Simulation summary

Formula  Space group  Theory  Result
Ag2Au2Zn7  C2/m  DFT (r2SCAN)  Ag-4d N(E_F) per eV per Ag atom 0.033; Au-5d N(E_F) per eV per Au atom 0.049; Zn-3d N(E_F) per eV per Zn atom 0.005
tetragonal LaY₂Cu₃  P4/mmm  DFT (r2SCAN)  average volume of lanthanum atoms by Bader partitioning 24.1 Å³; average volume of yttrium atoms by Bader partitioning 16.7 Å³; average volume of copper atoms by Bader partitioning 24.5 Å³